First-principles data

HSE06+D3(BJ) gives an O dangling bond (backed by three Hf) with F in place of the O near the interface of amorphous HfO2 on monolayer MoS2 (1.5 Å into the amorphous HfO2 from interface 2) (remark: one site in one model; shallow levels aren't counted) a stable charge state q for all Fermi levels in the gap of the MoS2 monolayer of 0.00 e.
r2SCAN+rVV10 predicts that an O dangling bond on a single Si with the O exchanged for F, near the interface of amorphous SiO2 deposited on monolayer MoS2 (0.5 Å into the amorphous SiO2 from interface 1) (remark: one site in one model; shallow levels aren't counted) has a stable charge state q for all Fermi levels in the gap of the MoS2 monolayer of 0.00 e.